Simulation summary

## Au₅Ag₂ (C2/c), (001) facet, film thickness 3.7 Å
DFT (PBEsol) results
DOS near E_F (about ±0.2 eV): 0.355 states/eV per atom

## CaZnIn₄ (Cmcm), (110) facet, film thickness 8.6 Å
HISS results
remark: doubtful
DOS near E_F (about ±0.2 eV): 0.310 states/eV per atom

## Ta₂MoCo₉ (P3̄m1), (0001) facet, film thickness 12.4 Å
HSE06 hybrid DFT results
DOS near E_F (about ±0.2 eV): 0.475 states/eV per atom

## MgMnAu₂, (110) slab, about 9 Å thick, with cadmium in place of the outermost magnesium
DFT (PBEsol) results
DOS near E_F (about ±0.2 eV): 0.490 states/eV per atom
max. atomic spin moment m_s: 4.074 Bohr magnetons